Calculated properties

[PBEsol+DMFT] Ca4FeO5 [I4/m], (100) facet, 14.7 Å film: calculated band-gap energy = 2.3 eV
[r2SCAN meta-GGA] BVO (BiVO4) [C2], (100) facet, 9.5 Å film: valence band maximum below the vacuum level = 7.6 eV
[HSE12s] Ta5W4Ru [P4/mmm]: density of electronic states g(E) within roughly 0.4 eV on either side of the Fermi level = 0.480 states/eV per atom
[WC] epsilon-tantalum mononitride [P-62m], (10-10) facet, 16.5 Å film: calculated band-gap energy = 0.0 eV; vs measured: bulk TaN (ε, hexagonal, P-62m): band gap = 0 eV (a metal, no gap)
[HSE06 hybrid DFT] CaY3Zr2N6 [C2/m], neutral missing nitrogen atom (next to 1 Ca, 3 Y and 2 Zr), 36-atom cell, from the pure elements (remark: doubtful: it includes the strain energy of another functional's geometry): defect formation enthalpy ΔHf = 3.8 eV
[DFT-LDA] RbSb [P2_1/c], sulfur substituting for antimony (8-fold site), 1 in 16 (remark: doubtful: it includes the strain energy of another functional's geometry): ΔE_sub = -0.5 eV
[r²SCAN+SOC] HfNbCS [P-6m2], titanium substituting for niobium, 1 in 8: density of electronic states g(E) within roughly 0.4 eV on either side of the Fermi level = 0.333 states/eV per atom
[HSE06 hybrid DFT] ZrTiPt2Pd4 [P4/mmm]: energy relative to the composition-weighted average of ZrPtPd2 and TiPtPd2 in their P4/mmm forms = 4.805 meV atom⁻¹